First-principles data

With hybrid DFT (HSE06), we obtain for monoclinic Cu<sub>2</sub>AsF<sub>6</sub> (space group C2/c) a calculated gap of one spin of 4.95 eV.
Calculations on monoclinic Ag<sub>5</sub>Pt<sub>3</sub> (space group C2/m) with DFT (r2SCAN) yield an interband ε2 (0.5 eV) of 109, an interband ε2 (0.75 eV) of 58, an interband ε2 (1 eV) of 41, an interband ε2 (1.25 eV) of 29, an interband ε2 (1.5 eV) of 21 and an interband ε2 (2 eV) of 16.